Calculated properties

* orthorhombic TiVO4 (Cmmm), +1% isotropic strain within the (001) plane: DFT (PBE) spin polarisation near the Fermi level 99.45 %, largest spin moment on one atom 0.963 μB, energy relative to the unstrained cell 1.948 meV/atom, mean in-plane stress, positive in tension 3.321 GPa
* cubic Pb2FeCoO6 (Fm-3m): DFT-LDA spin polarisation near the Fermi level -13.39 %, largest spin moment on one atom 2.357 μB
* monoclinic Mn2NbMoO8 (Pm): DFT (PBEsol) spin polarisation near the Fermi level 13.82 %
* tetragonal La2Fe3AuSi4 (P-4m2): DFT-LDA (remark: not the ground state) spin polarisation near the Fermi level 17.92 %
* tetragonal Ca2TiVO6 (P4/mmm), under an applied pressure of 4.5 GPa: DFT (PBEsol) spin polarisation near the Fermi level 33.26 %
* Bi3TiTe6, sheet: DFT (PBEsol) (remark: doubtful: the average over energy may be far from the value at the Fermi level itself, and can even change the other way) spin polarisation near the Fermi level 93.81 %
* tetragonal LiMg6MnO8 (P4/mmm): rev-vdW-DF2 (remark: doubtful: the average over energy may be far from the value at the Fermi level itself, and can even change the other way) spin polarisation near the Fermi level 36.37 %
* tetragonal PrNi2Sb2 (I4/mmm), under an applied pressure of 1.5 GPa: r2SCAN meta-GGA (remark: not the ground state) spin polarisation near the Fermi level 67.31 %, largest spin moment on one atom 2.367 μB
* Bi2RuFeO6 (R3), -4.5% biaxial strain in the (0001) plane: DFT (PBE) (remark: doubtful) spin polarisation near the Fermi level 43.44 %
* tetragonal Ba2RuSnO6 (P4/mmm), -0.5% isotropic strain within the (001) plane: DFT (PBEsol) (remark: doubtful) spin polarisation near the Fermi level 6.86 %, largest spin moment on one atom 0.157 μB
* hexagonal CrNbN2 (P-6m2), ferromagnetic: DFT (PBEsol) (remark: doubtful) spin polarisation near the Fermi level 34.50 %
* MoZrTaS6, sheet, constrained to the MoZrTaSe6 lattice: LDA (VWN) (remark: doubtful) spin polarisation near the Fermi level 8.98 %
* Zr2WVSe8, sheet: DFT (PBEsol) spin polarisation near the Fermi level 15.76 %, largest spin moment on one atom 1.117 μB
* cubic VGe3 (Pm-3n): DFT-LDA (remark: doubtful) spin polarisation near the Fermi level -36.71 %
* tetragonal CaRuO2S (P4/mmm): AM05 (remark: doubtful) spin polarisation near the Fermi level 15.43 %, largest spin moment on one atom 0.398 μB
* trigonal H2CoO2 (P-3m1), -1.5% isotropic strain within the (0001) plane: DFT-LDA spin polarisation near the Fermi level -99.94 %, largest spin moment on one atom 2.551 μB
* tetragonal SrCaMn2Bi4 (P4mm), ε_[100] = -1.2%, uniaxial: DFT (PBEsol) (remark: not the ground state) spin polarisation near the Fermi level -21.54 %, largest spin moment on one atom 3.786 μB, energy relative to the unstrained cell 0.644 meV/atom, uniaxial stress, positive in tension -0.674 GPa
* Sr3Co2O5Br2 (I4/mmm): DFT (PBEsol) spin polarisation near the Fermi level -65.34 %
* trigonal Cr2MnSb3 (P-3m1): DFT (PBEsol) spin polarisation near the Fermi level 10.29 %
* rhombohedral lanthanum ferrite (R-3c): r2SCAN meta-GGA (remark: doubtful) spin polarisation near the Fermi level -9.50 %
* VWSe4, sheet, both in-plane lattice constants changed by +1%: DFT (PBEsol) (remark: doubtful: the run may have ended in a false, metastable or unconverged electronic or spin state) spin polarisation near the Fermi level -4.14 %, largest spin moment on one atom 0.311 μB
* cubic perovskite barium ruthenate, ε_[111] = +2%, uniaxial: DFT (PBEsol) spin polarisation near the Fermi level 3.61 %, energy relative to the unstrained cell 3.769 meV/atom, uniaxial stress, positive in tension 4.526 GPa
* rhombohedral CdCuO2 (R3m), ε_[0001] = -0.5%, uniaxial: DFT (PBE) (remark: doubtful) spin polarisation near the Fermi level -40.66 %, uniaxial stress, positive in tension -0.424 GPa
* monoclinic WTi3O8 (C2/m), +2% isotropic strain within the (001) plane: DFT (PBEsol) (remark: doubtful: the run may have ended in a false, metastable or unconverged electronic or spin state) spin polarisation near the Fermi level 11.18 %, largest spin moment on one atom 0.134 μB
* cubic YTi4Cu3O12 (Im-3): DFT (PBEsol) (remark: doubtful: the average over energy may be far from the value at the Fermi level itself, and can even change the other way) spin polarisation near the Fermi level -65.71 %
* tetragonal BaSrTiRuO6 (P4mm), -0.75% isotropic strain within the (110) plane: DFT (PBE) (remark: doubtful) spin polarisation near the Fermi level 9.82 %, largest spin moment on one atom 0.236 μB
* orthorhombic Fe2CoPd3Ni2 (Pmmm), +3% isotropic strain within the (100) plane: DFT-LDA spin polarisation near the Fermi level -55.07 %, largest spin moment on one atom 2.888 μB, energy relative to the unstrained cell 15.92 meV/atom, mean in-plane stress, positive in tension 6.509 GPa
* tetragonal Sb2TaOsO8 (I-4): DFT (PBE) spin polarisation near the Fermi level -27.32 %
* hexagonal TiReTe4 (P-6m2), under an applied pressure of 3 GPa: optB86b-vdW spin polarisation near the Fermi level 1.36 %, largest spin moment on one atom 0.187 μB
* VS2 (vanadium disulfide), sheet, constrained to the VSe2 lattice: WC spin polarisation near the Fermi level 3.81 %
* tetragonal PrVO2S (P4/mmm): DFT (PBE) spin polarisation near the Fermi level 87.15 %, largest spin moment on one atom 2.155 μB
* rhombohedral VAlO3 (R32), ε_biax = +1.5% in the (0001) plane, all other strains zero: DFT (PBEsol) spin polarisation near the Fermi level 100 %, largest spin moment on one atom 1.830 μB, energy relative to the unstrained cell 6.883 meV/atom, mean in-plane stress, positive in tension 8.261 GPa